First-principles data

1. MgHgTe2 (Imma): DFT (PBEsol) mean atomic volume 26.7 A^3/atom